Relaxed structures from a DFT study of Sb on Zn's site in MgZnSe2 (P-4m2)

They can include metastable forms and reference structures, such as a clean host or a free molecule. Learned potentials proposed many of the starting structures, and made any amorphous part.

A periodic cell (Mg12SbSe24Zn11, charge +3), relaxed in r2SCAN+rVV10 with forces of up to 0.19 eV/Å left:
48
Lattice="-4.0806 -8.1612 -5.8158 4.0806 -8.1612 5.8158 -8.1612 4.0806 5.8158" pbc="T T T"
Zn -6.279 -6.114 -2.772
Se -2.065 -12.244 -1.518
Se -6.122 -8.174 -1.534
Se -2.048 -8.212 -1.52
Se -6.103 -4.045 -1.525
Se -2.042 -4.036 -1.508
Mg -8.178 -4.173 -0.084
Mg -8.152 -8.173 0.011
Mg -4.196 -8.145 0.084
Mg -4.181 -4.114 0.101
Se -0.071 -14.283 1.5
Se -4.064 -10.205 1.513
Se -0.033 -10.206 1.532
Se -8.147 -6.112 1.523
Se -8.084 -2.029 1.514
Se -4.069 -2.034 1.516
Se -0.042 -2.035 1.513
Se -4.067 -6.131 1.567
Se -0.015 -6.122 1.577
Zn -6.125 -10.198 2.85
Zn -10.208 -6.292 2.759
Zn -2.077 -10.164 2.911
Zn -6.114 -6.135 2.913
Zn -2.06 -2.07 2.936
Sb -10.202 -2.042 2.894
Zn -2.043 -6.119 2.959
Zn -5.939 -2.044 3.066
Se -6.105 -12.229 4.239
Se -6.124 -8.183 4.257
Se -2.031 -8.173 4.305
Se 2.025 -8.156 4.304
Se -6.126 -4.104 4.299
Se -2.055 -4.081 4.296
Se -6.111 0.026 4.287
Mg -8.149 -8.052 5.718
Mg -4.097 -8.044 5.722
Mg -0.012 -8.154 5.824
Mg -4.072 -4.068 5.826
Mg -0.031 -4.067 5.81
Mg -8.065 -4.048 5.902
Mg -8.049 -0.038 5.897
Se -4.064 -6.122 7.347
Se 0.023 -6.112 7.322
Se -4.096 -2.038 7.344
Zn -6.117 -5.956 8.593
Zn -2.011 -6.114 8.699
Zn -6.105 -2.039 8.721
Mg -4.05 -4.187 11.522

A periodic cell (Mg12SbSe24Zn11, charge +1), relaxed in r2SCAN+rVV10:
48
Lattice="-4.0806 -8.1612 -5.8158 4.0806 -8.1612 5.8158 -8.1612 4.0806 5.8158" pbc="T T T"
Zn -6.24 -6.135 -2.89
Se -6.092 -4.094 -1.553
Se -2.073 -12.282 -1.534
Se -6.122 -8.153 -1.516
Se -2.048 -8.408 -1.377
Se -2.049 -3.822 -1.37
Mg -8.137 -4.148 -0.069
Mg -4.151 -8.186 0.079
Mg -4.151 -4.047 0.079
Mg 0.054 -4.041 0.076
Se -0.217 -14.287 1.375
Se -7.906 -2.037 1.37
Se -4.099 -10.235 1.549
Se -0.007 -10.245 1.532
Se -8.139 -6.121 1.524
Se -4.072 -6.115 1.53
Se -0.002 -6.117 1.506
Se -4.032 -2.001 1.55
Se 0.019 -1.994 1.556
Zn -6.138 -10.214 2.908
Zn -2.055 -10.201 2.901
Zn -10.175 -6.238 2.859
Zn -6.104 -6.124 2.912
Zn -2.025 -6.106 2.898
Sb -10.186 -2.035 2.924
Zn -2.011 -2.04 2.937
Zn -6.001 -2.031 2.98
Se -6.125 -12.246 4.292
Se -6.116 -8.169 4.28
Se -2.015 -8.153 4.252
Se 2.005 -8.119 4.279
Se -6.122 -4.087 4.296
Se -2.046 -4.081 4.288
Se -6.131 0.015 4.31
Mg -8.179 -8.109 5.732
Mg -4.05 -8.091 5.741
Mg -0.017 -8.153 5.815
Mg -4.075 -4.077 5.816
Mg -0.019 -4.082 5.815
Mg -4.08 -0.004 5.821
Mg -8.102 -4.11 5.88
Se -4.097 -6.12 7.338
Se -0.064 -6.12 7.33
Se -4.08 -2.042 7.333
Zn -2.071 -6.121 8.729
Zn -6.136 -6.003 8.674
Zn -6.119 -2.039 8.693
Mg -4.107 -4.143 11.556

A periodic cell (Mg12SbSe24Zn11, charge -1), relaxed in r2SCAN+rVV10 with forces of up to 0.12 eV/Å left:
48
Lattice="-4.0806 -8.1612 -5.8158 4.0806 -8.1612 5.8158 -8.1612 4.0806 5.8158" pbc="T T T"
Zn -6.26 -6.211 -2.871
Zn -1.983 -10.226 -2.774
Se -6.113 -4.129 -1.587
Se -1.939 -12.255 -1.468
Se -6.126 -8.204 -1.47
Se -2.035 -8.242 -1.501
Se -2.055 -3.633 -1.336
Mg -8.144 -4.167 -0.061
Mg -4.006 -12.277 -0.001
Mg -4.012 -8.213 -0.016
Mg -0.045 -8.194 -0.04
Mg -4.142 -4.042 0.028
Mg -0.084 -0.117 -0.035
Mg 0.007 -4.085 0.054
Se -7.686 -2.11 1.288
Se -0.371 -14.373 1.352
Se -4.117 -10.244 1.527
Se -0.062 -10.17 1.547
Se -8.164 -6.143 1.511
Se -4.038 -6.119 1.475
Se 0.009 -6.146 1.508
Se 0.096 -2.066 1.575
Se -3.98 -2.019 1.578
Sb -10.16 -1.315 2.351
Zn 1.98 -9.996 2.848
Zn -6.091 -6.107 2.816
Zn -6.164 -10.226 2.867
Zn -2.097 -10.169 2.929
Zn -2.017 -6.139 2.9
Zn 2.031 -6.041 2.924
Zn -1.936 -2.047 2.917
Zn -5.965 -2.08 2.997
Se -6.131 -8.153 4.156
Se -6.164 -12.231 4.317
Se -2.144 -8.134 4.308
Se 1.953 -8.045 4.29
Se -6.09 -4.136 4.308
Se -1.977 -4.1 4.287
Se -6.14 -0.01 4.312
Mg -0.09 -8.177 5.816
Mg -4.029 -4.106 5.788
Mg -4.092 -0.024 5.838
Mg -7.978 -8.175 5.908
Mg -4.27 -8.167 5.881
Se -4.118 -2.079 7.316
Se -4.106 -6.086 7.36
Se -0.11 -6.144 7.359
Zn -2.101 -6.113 8.752

A periodic cell (Mg12SbSe24Zn11, charge -3), relaxed in r2SCAN+rVV10 with forces of up to 0.20 eV/Å left:
48
Lattice="-4.0806 -8.1612 -5.8158 4.0806 -8.1612 5.8158 -8.1612 4.0806 5.8158" pbc="T T T"
Zn -1.942 -10.131 -2.745
Zn -6.391 -6.133 -2.718
Se -1.875 -12.231 -1.509
Se -6.125 -8.167 -1.366
Se -1.981 -8.167 -1.388
Se -6.315 -4.082 -1.445
Se -2.137 -3.975 -1.356
Mg -3.904 -12.333 0.027
Mg -3.986 -8.138 0.047
Mg -4.192 -3.928 0.036
Mg -0.001 -8.208 0.083
Mg -8.206 -8.086 0.082
Mg -12.038 -3.954 0.077
Mg -0.132 -3.994 0.09
Mg -8.535 -3.864 0.053
Se -0.743 -14.26 1.331
Se -7.297 -1.987 1.256
Se -4.08 -10.245 1.489
Se -8.197 -5.982 1.476
Se -4.017 -6.022 1.49
Sb -10.149 -1.99 1.545
Se -0.016 -10.261 1.576
Se 0.054 -6.099 1.556
Se 0.14 -1.959 1.603
Se -3.885 -1.987 1.698
Zn -6.113 -5.977 2.74
Zn -6.155 -10.219 2.818
Zn -2.073 -10.244 2.935
Zn -1.997 -6.123 2.91
Zn 1.977 -10.231 3.029
Zn 2.071 -6.128 2.99
Zn -1.848 -1.997 2.986
Zn -5.901 -1.982 3.159
Se -6.227 -12.344 4.031
Se -6.133 -8.054 3.973
Se 2.085 -8.169 4.327
Se -2.096 -8.145 4.264
Se -1.92 -4.092 4.343
Se -6.08 -4.102 4.357
Se -6.188 0.073 4.416
Mg -4.343 -8.314 5.777
Mg -0.014 -8.233 5.806
Mg -4.01 -4.154 5.82
Mg -7.839 -8.267 5.891
Se -4.263 -6.221 7.255
Se -0.178 -6.214 7.341
Se -4.133 -2.063 7.271
Zn -2.249 -6.246 8.583

A periodic cell (Mg12SbSe24Zn11, charge -2, atomic moments summing to 0.5 μB), relaxed in r2SCAN+rVV10:
48
Lattice="-4.0806 -8.1612 -5.8158 4.0806 -8.1612 5.8158 -8.1612 4.0806 5.8158" pbc="T T T"
Mg -4.071 -8.15 -5.784
Zn -1.959 -10.128 -2.763
Zn -6.405 -6.149 -2.756
Se -1.934 -12.223 -1.5
Se -1.996 -8.116 -1.468
Se -6.267 -4.101 -1.471
Se -2.093 -4.053 -1.463
Se -6.129 -8.178 -1.409
Mg -3.966 -12.305 0.028
Mg -0.017 -8.18 0.036
Mg -3.992 -8.145 0.01
Mg -4.13 -4.002 -0.018
Mg -0.099 -4.037 0.031
Mg -8.179 -8.11 0.088
Mg -8.387 -3.95 0.102
Se -7.303 -1.951 1.241
Se -0.655 -14.301 1.351
Se -4.095 -10.225 1.502
Se -4.036 -6.06 1.493
Se 0.042 -6.101 1.535
Se -8.156 -6.04 1.535
Se -0.047 -10.217 1.567
Sb -10.102 -1.983 1.553
Se -3.862 -2.029 1.621
Se 0.131 -2.016 1.575
Zn -6.153 -10.211 2.846
Zn -6.081 -6.027 2.82
Zn -2.094 -10.23 2.947
Zn -2.001 -6.108 2.887
Zn 1.948 -10.23 3.015
Zn 2.04 -6.11 2.979
Zn -1.856 -2.018 2.966
Zn -5.829 -1.995 3.114
Se -6.132 -8.102 4.107
Se -6.211 -12.271 4.179
Se -2.102 -8.12 4.248
Se 1.99 -8.164 4.312
Se -1.952 -4.09 4.328
Se -6.073 -4.088 4.351
Se -6.138 0.056 4.392
Mg -4.236 -8.176 5.82
Mg -0.081 -8.219 5.829
Mg -4.015 -4.111 5.831
Mg -7.975 -8.208 5.902
Se -4.227 -6.136 7.331
Se -4.127 -2.053 7.321
Se -0.192 -6.182 7.355
Zn -2.216 -6.168 8.68

A periodic cell (Mg12SbSe24Zn11, atomic moments summing to 0.5 μB), relaxed in r2SCAN+rVV10:
48
Lattice="-4.0806 -8.1612 -5.8158 4.0806 -8.1612 5.8158 -8.1612 4.0806 5.8158" pbc="T T T"
Zn -6.299 -6.191 -2.866
Se -2.02 -8.112 -1.563
Se -6.107 -4.119 -1.58
Se -2.049 -12.199 -1.547
Se -6.126 -8.191 -1.485
Se -2.066 -3.711 -1.285
Mg -8.135 -4.181 -0.062
Mg -0.058 -0.095 -0.061
Mg -4.064 -12.257 0.001
Mg -4.024 -8.173 -0.034
Mg -4.18 -4.063 0.083
Mg 0.048 -4.073 0.082
Se -7.741 -2.113 1.336
Se -0.376 -14.349 1.354
Se -4.096 -10.21 1.51
Se -0.036 -10.211 1.507
Se -8.13 -6.148 1.532
Se -4.062 -6.141 1.518
Se 0.007 -6.147 1.506
Se -3.986 -2.014 1.571
Se 0.069 -2.028 1.564
Sb -10.187 -1.389 2.452
Zn -6.124 -10.214 2.891
Zn -2.07 -10.205 2.891
Zn 1.969 -10.035 2.884
Zn -6.089 -6.145 2.898
Zn -2.017 -6.119 2.89
Zn -1.955 -2.051 2.931
Zn -10.147 -6.06 2.955
Zn -5.949 -2.076 3.003
Se -6.14 -12.246 4.302
Se -6.121 -8.191 4.281
Se -2.038 -8.158 4.251
Se 1.979 -8.058 4.274
Se -6.086 -4.129 4.316
Se -2.021 -4.101 4.292
Se -6.126 -0.014 4.318
Mg -8.175 -8.163 5.787
Mg -4.07 -8.168 5.786
Mg -0.041 -8.167 5.824
Mg -8.183 -4.099 5.777
Mg -4.048 -4.124 5.831
Mg -4.08 -0.032 5.847
Se -0.124 -6.13 7.348
Se -4.084 -2.078 7.344
Se -4.138 -6.157 7.364
Zn -2.119 -6.135 8.746
Zn -6.125 -1.969 8.709

A periodic cell (Mg12SbSe24Zn11, charge +2, atomic moments summing to 0.7 μB), relaxed in r2SCAN+rVV10:
48
Lattice="-4.0806 -8.1612 -5.8158 4.0806 -8.1612 5.8158 -8.1612 4.0806 5.8158" pbc="T T T"
Zn -6.257 -6.128 -2.83
Se -2.069 -12.264 -1.523
Se -6.123 -8.168 -1.521
Se -6.1 -4.067 -1.538
Se -2.043 -8.328 -1.434
Se -2.043 -3.902 -1.424
Mg -8.162 -4.163 -0.076
Mg -4.171 -8.166 0.081
Mg -4.166 -4.083 0.088
Se -0.17 -14.284 1.426
Se -7.973 -2.033 1.427
Se -4.084 -10.223 1.527
Se -0.021 -10.226 1.53
Se -8.14 -6.119 1.522
Se -4.067 -6.124 1.547
Se -0.005 -6.121 1.544
Se -4.05 -2.017 1.529
Se -0.009 -2.013 1.54
Zn -10.185 -6.252 2.821
Zn -6.134 -10.206 2.877
Zn -2.067 -10.184 2.901
Zn -6.106 -6.13 2.911
Zn -2.032 -6.113 2.928
Zn -2.035 -2.057 2.938
Sb -10.194 -2.033 2.908
Zn -5.981 -2.039 3.014
Se -6.12 -12.235 4.268
Se -6.121 -8.176 4.266
Se -2.024 -8.164 4.278
Se 2.013 -8.135 4.292
Se -6.121 -4.097 4.295
Se -2.05 -4.084 4.294
Se -6.122 0.019 4.297
Mg -8.162 -8.084 5.726
Mg -4.076 -8.068 5.73
Mg -0.016 -8.152 5.818
Mg -4.074 -4.074 5.819
Mg -0.025 -4.078 5.813
Mg -4.08 -0.008 5.823
Mg -8.076 -4.078 5.89
Mg -8.075 0.003 5.898
Se -4.078 -6.121 7.34
Se -0.024 -6.117 7.329
Se -4.086 -2.041 7.332
Zn -6.125 -5.987 8.637
Zn -2.046 -6.115 8.72
Zn -6.106 -2.037 8.704
Mg -4.081 -4.161 11.544

A periodic cell (Mg12SbSe24Zn11, charge -2, atomic moments summing to 0.5 μB), relaxed in r2SCAN+rVV10:
48
Lattice="-4.0806 -8.1612 -5.8158 4.0806 -8.1612 5.8158 -8.1612 4.0806 5.8158" pbc="T T T"
Mg -4.065 -8.159 -5.773
Zn -6.116 -6.133 -3.033
Se -6.148 -8.177 -1.61
Se -6.138 -4.099 -1.601
Se -2.018 -12.354 -1.518
Sb -2.143 -6.211 -1.521
Se -2.092 -3.434 -1.368
Se -2.148 -8.985 -1.246
Mg -0.138 -7.983 -0.106
Mg -4.086 -4.242 -0.074
Mg -4.058 -12.161 0.005
Mg -4.124 -7.992 -0.046
Mg -8.133 -4.036 -0.022
Mg -0.032 -12.257 0.085
Se 0.011 -2.154 1.426
Se -0.003 -14.304 1.512
Se -0.013 -10.092 1.463
Se -8.127 -6.154 1.455
Se -8.19 -2.058 1.483
Se -4.093 -2.111 1.494
Se -4.146 -10.127 1.557
Se 0.02 -6.109 1.633
Se -4.172 -6.104 1.702
Zn -10.205 -6.376 2.714
Zn -2.015 -2.061 2.82
Zn -6.169 -2.042 2.775
Zn -6.143 -10.204 2.939
Zn -2.037 -10.183 2.87
Zn -6.209 -6.114 3.028
Zn -2.05 -6.113 2.953
Se -6.144 -0.015 4.235
Se -6.13 -12.264 4.285
Se -6.172 -8.176 4.347
Se -2.04 -8.168 4.301
Se 2.073 -8.11 4.306
Se -6.181 -4.021 4.304
Se -2.021 -4.044 4.292
Mg -8.242 -0.173 5.686
Mg -4.087 -0.022 5.735
Mg -4.085 -8.224 5.826
Mg 0.014 -8.218 5.805
Mg -4.098 -4.037 5.753
Se -4.063 -6.083 7.248
Se -0.05 -6.116 7.28
Se -4.083 -2.029 7.317
Zn -6.13 -5.887 8.538
Zn -2.063 -6.118 8.699
Zn -6.094 -2.073 8.758

A periodic cell (Mg24SbSe48Zn23, charge +3), relaxed in r2SCAN+rVV10:
96
Lattice="0 8.1612 11.6317 8.1612 -12.2419 0 8.1612 12.2419 0" pbc="T T T"
Mg 8.176 4.097 0.001
Mg 12.232 4.103 -0.001
Se 8.073 -10.196 1.493
Se 8.143 -6.118 1.514
Se 4.107 -2.035 1.521
Se 8.171 -2.045 1.527
Se 12.234 -2.044 1.526
Se 4.179 2.045 1.492
Se 8.177 2.035 1.509
Se 12.241 2.04 1.506
Se 4.107 6.125 1.515
Se 8.173 6.126 1.523
Se 12.239 6.128 1.527
Se 8.139 10.206 1.516
Zn 10.205 -5.926 2.748
Zn 10.202 10.004 2.748
Zn 6.095 -6.092 2.896
Zn 6.157 -2.07 2.899
Zn 10.203 -2.026 2.902
Sb 2.046 2.04 2.887
Zn 10.212 2.042 2.937
Zn 10.205 6.104 2.899
Zn 6.157 6.15 2.894
Zn 6.089 10.174 2.894
Zn 6.332 2.04 3.063
Zn 14.091 2.046 3.056
Se 6.122 -4.082 4.283
Se 10.204 -4.081 4.296
Se 6.125 -0.022 4.289
Se 10.202 0 4.287
Se 14.279 -0.02 4.284
Se 2.042 4.145 4.313
Se 6.132 4.105 4.288
Se 10.208 4.083 4.289
Se 14.283 4.106 4.29
Se 6.125 8.161 4.279
Se 10.202 8.158 4.293
Se 10.198 12.178 4.309
Mg 8.149 -4.073 5.807
Mg 8.186 0.002 5.831
Mg 12.219 0.002 5.828
Mg 8.19 4.091 5.838
Mg 12.224 4.091 5.838
Mg 8.15 8.147 5.81
Mg 12.253 8.149 5.81
Mg 4.097 8.169 5.805
Mg 4.197 0.01 5.91
Mg 4.209 4.07 5.913
Mg 16.201 4.069 5.921
Mg 8.038 12.252 5.912
Se 8.181 -6.105 7.338
Se 8.16 -2.043 7.333
Se 8.157 2.04 7.339
Se 12.253 2.039 7.338
Se 4.072 6.136 7.336
Se 8.17 6.13 7.343
Se 12.239 6.13 7.342
Se 4.09 10.199 7.331
Se 8.184 10.189 7.332
Se 12.223 10.188 7.332
Se 4.074 2.039 7.374
Se 8.175 14.278 7.379
Zn 6.121 -2.041 8.693
Zn 10.207 -2.038 8.676
Zn 6.148 2.051 8.742
Zn 10.206 2.069 8.696
Zn 2.047 6.101 8.722
Zn 6.134 6.119 8.707
Zn 10.205 6.123 8.728
Zn 14.275 6.119 8.705
Zn 6.124 10.202 8.697
Zn 10.204 10.198 8.742
Zn 6.099 14.291 8.743
Zn 10.206 14.284 8.775
Se 6.099 -0.017 10.096
Se 10.205 -0.007 10.072
Se 2.044 4.092 10.116
Se 6.119 4.092 10.097
Se 10.204 4.077 10.102
Se 14.288 4.091 10.095
Se 2.047 8.176 10.08
Se 6.147 8.176 10.089
Se 10.206 8.163 10.102
Se 14.264 8.174 10.088
Se 6.148 12.223 10.099
Se 10.204 12.235 10.107
Mg 8.164 0.122 11.518
Mg 4.09 8.047 11.525
Mg 4.082 12.363 11.521
Mg 8.16 20.286 11.518
Mg 4.093 4.063 11.616
Mg 8.16 4.108 11.604
Mg 12.246 4.109 11.604
Mg 8.18 8.137 11.624
Mg 12.232 8.14 11.624
Mg 8.152 16.303 11.612

A periodic cell (Mg24SbSe48Zn23, charge +1), relaxed in r2SCAN+rVV10:
96
Lattice="0 8.1612 11.6317 8.1612 -12.2419 0 8.1612 12.2419 0" pbc="T T T"
Mg 8.179 -0.014 0.003
Se 7.944 -10.209 1.366
Se 4.311 2.04 1.369
Se 8.161 -6.127 1.528
Se 4.09 -2.055 1.531
Se 8.162 -2.049 1.526
Se 12.249 -2.046 1.521
Se 8.207 2.037 1.514
Se 12.207 2.036 1.512
Se 4.082 6.119 1.526
Se 8.159 6.107 1.519
Se 12.248 6.107 1.52
Se 8.165 10.184 1.529
Zn 6.113 -6.124 2.909
Zn 10.201 -5.972 2.869
Zn 6.136 -2.056 2.913
Zn 10.207 -2.006 2.89
Sb 2.046 2.045 2.934
Zn 10.207 2.034 2.926
Zn 14.168 2.034 2.945
Zn 6.13 6.123 2.901
Zn 10.202 6.073 2.885
Zn 10.209 10.042 2.867
Zn 6.116 10.187 2.904
Zn 6.248 2.039 2.953
Se 6.123 -4.092 4.29
Se 10.203 -4.011 4.305
Se 6.125 -0.007 4.29
Se 10.207 0.005 4.294
Se 14.286 -0.009 4.287
Se 6.123 4.081 4.29
Se 10.204 4.063 4.29
Se 14.286 4.075 4.289
Se 10.204 8.077 4.296
Se 6.124 8.153 4.285
Se 10.206 11.973 4.435
Se 2.044 4.354 4.454
Mg 8.155 -4.075 5.819
Mg 8.174 -0.004 5.821
Mg 12.238 -0.005 5.82
Mg 8.175 4.073 5.818
Mg 12.233 4.072 5.818
Mg 8.157 8.138 5.814
Mg 12.246 8.132 5.816
Mg 4.089 8.169 5.814
Mg 4.152 -0.041 5.89
Mg 4.154 4.126 5.895
Mg 16.255 4.124 5.892
Mg 8.095 12.203 5.889
Se 8.164 -2.041 7.344
Se 4.071 2.042 7.329
Se 8.163 2.035 7.338
Se 12.246 2.034 7.338
Se 8.179 6.104 7.339
Se 12.242 6.101 7.343
Se 4.086 10.2 7.343
Se 8.18 14.286 7.331
Se 8.16 -6.085 7.382
Se 4.107 6.161 7.381
Se 8.157 10.158 7.363
Se 12.248 10.153 7.362
Zn 6.129 -2.055 8.72
Zn 10.206 -2.039 8.705
Zn 10.204 2.046 8.713
Zn 6.121 2.051 8.705
Zn 2.056 6.116 8.74
Zn 6.162 6.109 8.731
Zn 10.209 6.105 8.729
Zn 14.267 6.108 8.726
Zn 6.116 10.186 8.725
Zn 10.202 10.185 8.735
Zn 6.128 14.293 8.704
Zn 10.206 14.281 8.736
Se 6.09 0.005 10.066
Se 10.204 -0.004 10.097
Se 2.049 4.077 10.112
Se 6.13 4.07 10.104
Se 10.207 4.067 10.112
Se 14.289 4.071 10.104
Se 6.159 8.146 10.096
Se 10.207 8.144 10.104
Se 14.258 8.148 10.092
Se 2.049 8.172 10.107
Se 10.204 12.236 10.094
Se 6.156 12.25 10.069
Mg 8.132 0.069 11.546
Mg 4.114 12.317 11.549
Mg 4.094 4.061 11.628
Mg 8.165 4.078 11.628
Mg 12.25 4.081 11.625
Mg 4.116 8.079 11.564
Mg 12.236 8.149 11.629
Mg 8.171 12.239 11.622
Mg 12.236 12.24 11.62
Mg 8.164 16.304 11.626
Mg 8.14 20.314 11.559

A periodic cell (Mg24SbSe48Zn23, charge -1), relaxed in r2SCAN+rVV10 with forces of up to 0.11 eV/Å left:
96
Lattice="0 8.1612 11.6317 8.1612 -12.2419 0 8.1612 12.2419 0" pbc="T T T"
Mg 12.25 0.03 0.001
Mg 8.342 -8.127 0.078
Mg 3.901 4.123 0.066
Se 4.542 1.98 1.238
Se 7.778 -10.262 1.3
Se 8.157 -6.028 1.532
Se 4.067 -2.092 1.547
Se 8.164 -2 1.517
Se 12.247 -2 1.526
Se 8.244 2.06 1.522
Se 12.198 2.064 1.523
Se 8.169 6.103 1.515
Se 12.246 6.109 1.512
Se 4.094 6.214 1.532
Se 8.182 10.145 1.56
Sb 2.088 2.749 2.353
Zn 6.118 -6.094 2.892
Zn 10.202 -5.87 2.883
Zn 6.12 -2.033 2.893
Zn 10.203 -1.915 2.893
Zn 10.219 2.074 2.928
Zn 6.13 6.142 2.895
Zn 10.207 6.096 2.896
Zn 6.127 10.208 2.912
Zn 6.251 1.997 2.95
Zn 14.177 2.003 2.964
Zn 10.208 10.154 3.013
Se 6.116 -4.069 4.292
Se 10.196 -3.886 4.318
Se 6.128 -0.024 4.317
Se 14.28 -0.021 4.331
Se 10.205 0.064 4.325
Se 6.107 4.082 4.266
Se 10.206 4.091 4.304
Se 14.302 4.092 4.265
Se 10.208 8.075 4.319
Se 6.13 8.166 4.303
Se 10.204 12.103 4.345
Se 2.042 4.551 4.486
Mg 8.151 -4.069 5.814
Mg 4.032 -0.047 5.805
Mg 8.16 -0.001 5.84
Mg 12.243 0 5.847
Mg 8.145 4.102 5.789
Mg 12.263 4.114 5.791
Mg 4.082 8.173 5.816
Mg 8.168 8.192 5.832
Mg 12.244 8.191 5.832
Mg 8.218 12.191 5.808
Mg 4.113 4.103 5.855
Mg 16.294 4.112 5.853
Se 4.088 2.028 7.321
Se 8.146 2.074 7.311
Se 12.27 2.081 7.305
Se 8.186 6.127 7.319
Se 12.239 6.132 7.33
Se 8.179 14.273 7.31
Se 8.16 -6.088 7.366
Se 8.152 -2.043 7.352
Se 4.105 6.151 7.365
Se 4.093 10.199 7.358
Se 8.132 10.199 7.395
Se 12.273 10.2 7.392
Zn 10.21 2.095 8.646
Zn 10.2 -2.04 8.702
Zn 6.12 2.027 8.721
Zn 2.053 6.129 8.732
Zn 6.165 6.131 8.701
Zn 10.213 6.144 8.719
Zn 14.271 6.141 8.711
Zn 10.203 10.217 8.714
Zn 6.146 14.281 8.702
Zn 10.21 14.283 8.701
Zn 6.14 -1.998 8.781
Zn 6.104 10.246 8.785
Se 10.196 0.048 9.973
Se 6.212 0.044 10.144
Se 2.051 4.079 10.1
Se 6.128 4.092 10.084
Se 10.214 4.101 10.092
Se 14.3 4.093 10.079
Se 6.152 8.14 10.079
Se 2.041 8.171 10.12
Se 10.211 8.174 10.109
Se 14.27 8.156 10.098
Se 6.035 12.304 10.129
Se 10.203 12.256 10.11
Mg 4.098 4.067 11.623
Mg 8.163 4.132 11.605
Mg 12.267 4.134 11.607
Mg 4.114 8.037 11.588
Mg 8.165 8.192 11.627
Mg 8.116 12.24 11.598
Mg 12.284 12.245 11.601
Mg 8.166 16.307 11.628
Mg 8.143 20.288 11.611

A periodic cell (Mg24SbSe48Zn23, charge -2, atomic moments summing to 0.5 μB), relaxed in r2SCAN+rVV10:
96
Lattice="0 8.1612 11.6317 8.1612 -12.2419 0 8.1612 12.2419 0" pbc="T T T"
Mg 8.323 -8.183 0.043
Mg 0.109 -0.001 0.032
Mg 8.074 0.037 0.017
Mg 12.269 0.021 0.006
Mg 3.916 4.08 0.03
Mg 3.894 0.031 0.075
Se 4.908 2.066 1.145
Se 7.49 -10.209 1.253
Se 8.177 -6.105 1.534
Se 4.053 -2.054 1.543
Se 8.155 -2.028 1.522
Se 12.241 -2.028 1.525
Se 12.153 2.05 1.546
Sb 2.119 2.058 1.539
Se 4.047 6.148 1.53
Se 8.145 6.113 1.496
Se 12.231 6.124 1.499
Se 8.182 10.181 1.543
Se 8.312 2.042 1.572
Zn 6.119 -6.12 2.873
Zn 6.105 -2.026 2.891
Zn 10.196 -2.017 2.907
Zn 6.099 6.117 2.871
Zn 10.186 6.11 2.882
Zn 6.133 10.213 2.9
Zn 10.194 -6.162 2.993
Zn 6.338 2.046 3.044
Zn 10.24 2.04 2.988
Zn 14.095 2.028 3.049
Zn 10.203 10.242 3.003
Se 6.101 -4.078 4.277
Se 10.189 -4.042 4.291
Se 6.119 -0.022 4.336
Se 10.202 -0.006 4.339
Se 2.026 4.054 4.259
Se 6.114 4.118 4.316
Se 10.192 4.102 4.311
Se 14.256 4.117 4.309
Se 10.189 8.117 4.295
Se 6.12 8.159 4.278
Se 10.192 12.228 4.327
Se 6.111 12.209 4.351
Mg 8.143 -4.09 5.801
Mg 4.015 -0.031 5.821
Mg 8.151 -0.007 5.848
Mg 0.046 4.065 5.753
Mg 4.001 4.053 5.764
Mg 8.144 4.139 5.814
Mg 12.231 4.145 5.817
Mg 4.074 8.143 5.801
Mg 8.153 8.184 5.822
Mg 12.226 8.188 5.818
Mg 8.218 12.206 5.831
Mg 12.241 -0.015 5.864
Se 8.106 -6.152 7.287
Se 8.125 -2.059 7.332
Se 4.073 2.034 7.331
Se 8.135 2.088 7.291
Se 12.26 2.093 7.29
Se 4.099 6.081 7.291
Se 8.171 6.147 7.347
Se 4.096 10.17 7.339
Se 8.167 14.289 7.315
Se 12.206 6.154 7.351
Se 8.126 10.185 7.399
Se 12.259 10.192 7.391
Zn 10.199 2.108 8.627
Zn 2.019 6.08 8.605
Zn 10.191 -2.056 8.669
Zn 6.105 2.032 8.706
Zn 6.112 6.134 8.703
Zn 14.261 6.141 8.704
Zn 10.195 10.196 8.736
Zn 6.142 14.289 8.69
Zn 10.196 14.266 8.712
Zn 6.131 -2.041 8.799
Zn 10.185 6.168 8.755
Zn 6.089 10.187 8.81
Se 10.194 0.061 9.927
Se 2.018 8.098 9.961
Se 6.185 0.044 10.107
Se 2.027 4.081 10.077
Se 6.117 4.082 10.088
Se 10.192 4.099 10.095
Se 14.269 4.092 10.087
Se 6.031 8.099 10.118
Se 14.315 8.118 10.116
Se 10.187 12.242 10.126
Se 6.051 12.303 10.082
Se 10.174 8.175 10.159
Mg 4.069 4.101 11.611
Mg 8.148 4.081 11.629
Mg 12.237 4.087 11.626
Mg 8.088 12.204 11.625
Mg 12.282 12.232 11.612
Mg 8.149 16.332 11.616
